Computed values

| Crystal | Space group | Method | Result |
|---|---|---|---|
| MgFe6Ga6 | Immm | r²SCAN | mean Bader basin volume (Mg) 5.9 Å³; mean Bader basin volume (Fe) 12.8 Å³; mean Bader basin volume (Ga) 16.5 Å³ |
| Y₅S₇ | C2/m, #12 | r²SCAN | mean Bader basin volume (Y) 14.7 Å³; mean Bader basin volume (S) 28.8 Å³ |
| Mg2Zr3TaN6 | C2/m | r²SCAN | mean Bader basin volume (Mg) 4.6 Å³; mean Bader basin volume (Zr) 11.0 Å³; mean Bader basin volume (Ta) 10.8 Å³; mean Bader basin volume (N) 13.5 Å³ |
| Li7W5O16 | P1 | r2SCAN+U | mean Bader basin volume (Li) 3.0 Å³; mean Bader basin volume (W) 9.9 Å³; mean Bader basin volume (O) 13.9 Å³ |
| AgSCl₅ | Imma, #74 | r2SCAN+rVV10 | mean Bader basin volume (Ag) 18.8 Å³; mean Bader basin volume (S) 18.4 Å³; mean Bader basin volume (Cl) 29.1 Å³ |
| Fe₅O₄F₈ | Cmmm, #65 | r2SCAN+U | mean Bader basin volume (Fe) 7.4 Å³; mean Bader basin volume (O) 12.5 Å³; mean Bader basin volume (F) 13.2 Å³ |
| Cu2PdTe6 | P-31m | r2SCAN+rVV10 | mean Bader basin volume (Cu) 13.6 Å³; mean Bader basin volume (Pd) 18.0 Å³; mean Bader basin volume (Te) 28.0 Å³ |
| K2Pa2USe6 | C2/m | r2SCAN+rVV10 | mean Bader basin volume (K) 22.1 Å³; mean Bader basin volume (Pa) 22.4 Å³; mean Bader basin volume (U) 22.6 Å³; mean Bader basin volume (Se) 39.1 Å³ |
| Sr₂Pd₅Cu₂Bi | P4/mbm, #127 | r²SCAN | mean Bader basin volume (Sr) 16.9 Å³; mean Bader basin volume (Pd) 20.6 Å³; mean Bader basin volume (Cu) 13.2 Å³; mean Bader basin volume (Bi) 25.2 Å³ |
| Cr₅O₈ | C2/m, #12 | r2SCAN+U | mean Bader basin volume (Cr) 7.4 Å³; mean Bader basin volume (O) 11.3 Å³ |
| C₆H₁₀O₆ | C2, #5 | r2SCAN+rVV10 | mean Bader basin volume (C) 6.6 Å³; mean Bader basin volume (H) 5.5 Å³; mean Bader basin volume (O) 15.6 Å³ |
| Rh₅GaAl₂ | Pbam, #55 | r²SCAN | mean Bader basin volume (Rh) 17.5 Å³; mean Bader basin volume (Ga) 10.3 Å³; mean Bader basin volume (Al) 5.3 Å³ |